DFT results

According to vdW-DF3-opt2, Co at the Cu position in Nb4Cu3 in #65 (1 in 12) has a density of states within about 0.4 eV of the Fermi level of 0.937 states/eV per atom.
At the r2SCAN meta-GGA level, Pt2CoNiGa2 in #2 shows a density of states within about 0.4 eV of the Fermi level of 0.399 states/eV per atom, a spin polarisation near the Fermi level of -24.71 %, a largest spin moment on one atom of 1.768 μB and an energy of mixing from PtNiGa and PtCoGa in the C2/m structure of -4.515 meV/atom.
According to GGA-PBEsol, a neutral Au vacancy in Y2Ir3AuSi4 in #21 (40-atom cell) has a density of states within about 0.4 eV of the Fermi level of 0.522 states/eV per atom.
According to HSE06 hybrid DFT, a neutral C-on-Si antisite (next to 4 Si) in Sn3Si4C3 in #8 (30-atom cell) has a density of states within about 0.4 eV of the Fermi level of 0.177 states/eV per atom.
According to r²SCAN+SOC, P at the Te position in CuSbTe in #198 (1 in 8) has a density of states within about 0.4 eV of the Fermi level of 0.453 states/eV per atom.
According to r2SCAN meta-GGA, Ge at the Si position (next to 1 Si and 3 Sn) in ordered Sn0.6Si0.4 in #8 (1 in 12) has a density of states within about 0.4 eV of the Fermi level of 0.068 states/eV per atom.
At the rev-vdW-DF2 level, Cu at the Au position (site 2 of 2) in ScRhAu2 in #119 (1 in 16) shows a density of states within about 0.4 eV of the Fermi level of 0.502 states/eV per atom.
According to GGA-PBEsol, As at the Ge position (site 3 of 4) in GeSiC in #1 (1 in 8) has a density of states within about 0.4 eV of the Fermi level of 0.186 states/eV per atom.
According to HSE12s, Ge at the Ga position in RuIr6Ga in #123 (1 in 4) has a density of states within about 0.4 eV of the Fermi level of 0.427 states/eV per atom.
According to HSE06 hybrid DFT, Hf7Nb12Mo2W7C21 in #146 (far pair) has a density of states within about 0.4 eV of the Fermi level of 0.209 states/eV per atom.
According to optPBE-vdW, Ir at the Co position (site 3 of 3) in TaCo3 in #139 (1 in 24) has a density of states within about 0.4 eV of the Fermi level of 1.224 states/eV per atom.
According to r2SCAN meta-GGA, a neutral Zn vacancy (4-fold site) in BaPtZn3 in #107 (25-atom cell) has a density of states within about 0.4 eV of the Fermi level of 0.455 states/eV per atom.
According to r2SCAN meta-GGA, La2AlSi in Pmc21 has a density of states within about 0.4 eV of the Fermi level of 0.832 states/eV per atom.
At the HSE06 hybrid DFT level, a neutral Mo-on-Nb antisite in NbMo5PtAg in Pmm2 (32-atom cell) shows a density of states within about 0.4 eV of the Fermi level of 0.777 states/eV per atom.
According to OFR2, NbCo3Al2 in #123 has a density of states within about 0.4 eV of the Fermi level of 0.578 states/eV per atom.
At the DFT-LDA level, PdNb2S6 in #12 shows a density of states within about 0.4 eV of the Fermi level of 0.178 states/eV per atom.
At the WC level, CaNi2Ga in #194 shows a density of states within about 0.4 eV of the Fermi level of 0.630 states/eV per atom.
At the r²SCAN+SOC level, a neutral W-on-Ge antisite (next to 4 Mo, 5 Si and 1 W) in W2MoGe2Si4 in #107 (36-atom cell) shows a density of states within about 0.4 eV of the Fermi level of 0.241 states/eV per atom.
At the r²SCAN+SOC level, a neutral Bi-on-Ag antisite (site 5 of 7) in AuAg14Bi in #38 (32-atom cell) shows a density of states within about 0.4 eV of the Fermi level of 0.258 states/eV per atom.
At the r2SCAN meta-GGA level, Hf8Si in #139 shows a density of states within about 0.4 eV of the Fermi level of 0.935 states/eV per atom.
According to r²SCAN+SOC, Cl substituting for S in NiAs-type NbS in P63/mmc (1 in 18) has a density of states within about 0.4 eV of the Fermi level of 0.614 states/eV per atom.
At the HSE06 hybrid DFT level, Pb at the Ga position in Cu7GaSi2 in #139 (1 in 5) shows a density of states within about 0.4 eV of the Fermi level of 0.246 states/eV per atom.
According to optB88-vdW, a neutral Sr vacancy in Sr2Mg4Sn3Bi in #115 (30-atom cell) has a density of states within about 0.4 eV of the Fermi level of 0.289 states/eV per atom.
According to r2SCAN meta-GGA, Al substituting for As (site 2 of 3) in La2Co3CuAs4 in P-4m2 (12.5% Al) has a density of states within about 0.4 eV of the Fermi level of 0.488 states/eV per atom, a spin polarisation near the Fermi level of -7.43 %, a net spin moment of the cell of 2.724 μB and a largest spin moment on one atom of 1.676 μB.
According to HSE06 hybrid DFT, a neutral Al self-interstitial in ordered ScGa2.5Al0.5 in #55 (32-atom cell) has a density of states within about 0.4 eV of the Fermi level of 0.342 states/eV per atom.
At the HISS level, Ta17CuN18 in R3m shows a density of states within about 0.4 eV of the Fermi level of 0.142 states/eV per atom.
At the HISS level, Mo at the W position (14-fold site) in Ta3W4Cr in #123 (1 in 16) shows a density of states within about 0.4 eV of the Fermi level of 0.479 states/eV per atom.
According to BEEF-vdW, CoAl2 in P4/mmm has a density of states within about 0.4 eV of the Fermi level of 0.450 states/eV per atom.
At the r²SCAN+D3(BJ)+SOC level, Ta in #194 shows a density of states within about 0.4 eV of the Fermi level of 0.682 states/eV per atom.
At the HSE06 hybrid DFT level, Sc3URe8 in #156 shows a density of states within about 0.4 eV of the Fermi level of 0.556 states/eV per atom, a spin polarisation near the Fermi level of -7.61 % and a largest spin moment on one atom of 1.867 μB.
According to HSE06 hybrid DFT, a neutral Cu vacancy (site 3 of 3) in Cu3Zn in #12 (32-atom cell) has a density of states within about 0.4 eV of the Fermi level of 0.213 states/eV per atom.
At the HISS level, Pt at the Pd position in La2PdAs2 in #194 (1 in 6) shows a density of states within about 0.4 eV of the Fermi level of 0.129 states/eV per atom.